First-principles data

When ordered Cs0.5Rb0.5ScS2 (No. 6) is calculated with PBEsol, the energy of mixing ΔE_mix (reference states: CsScS2 and RbScS2, both in space group R3m) is 4.587 meV atom⁻¹.
We ran PET-OMAD-S+D3(BJ) (machine-learned potential) on a zinc-on-indium substitution (site 2 of 2) in ordered In0.875Al0.125As (No. 119) (1 out of 14) and found that its substitution energy is 0.33 eV.
We ran HSE06 on Rb2Po3 (Cc) (remark: doubtful) and found that its calculated widest gap in the density of states around E_F is 0.627 eV and its calculated HOMO-LUMO gap is 0.627 eV.
We ran r²SCAN+D3(BJ) on a (010) slab of Y6Bi5Te (No. 12) (19.8 Å thick film) and found that its N(E) within ~0.2 eV of E_F is 0.307 states/eV per atom.
We ran HSE06 on Mn substituting for Sc (site 1 of 2) in Sc2TiO5 (Cmc21) (1 in 12) (remark: doubtful: it includes the strain energy of another functional's geometry) and found that its substitution energy is 4.97 eV.
When Mg3Ru2Ga3 (P-62m) is calculated with BLYP, the N(E) within ~0.4 eV of E_F is 0.475 states/eV per atom.
We ran r²SCAN+D3(BJ) on a silver-on-zinc substitution (site 2 of 3) in ordered Mg0.5Zn0.5O (No. 25) (1 out of 8) and found that its total spin magnetic moment of the cell is 1 μ_B and its largest single-site spin moment (m_max) is 0.297 μ_B.
We ran HSE06 on the (110) surface of VPd5Cu4 (P4/mmm) (8.5 Å film) (remark: doubtful) and found that its work function φ is 4.70 eV.
We ran HSE03 on Hf3N4 (R-3m) and found that its calculated minimum vertical band gap is 2.330 eV. As measured, Hf3N4 (cubic (c-Hf3N4), I-43d) has a band gap of 1.8 eV.
When a neutral copper vacancy defect in KCuH2 (No. 12) (32-atom cell, chemical potentials of the pure elements) is calculated with PET-OMat-S+D3(BJ) (machine-learned potential), the ΔE_f is 0.85 eV.
When Cs4BiSbO5 (Cm) is calculated with LAK (remark: doubtful), the electron band mass is 0.98 m_e.
When Zr2TiSi2 (No. 127) is calculated with r²SCAN, the N(E) within ~0.4 eV of E_F is 0.814 states/eV per atom.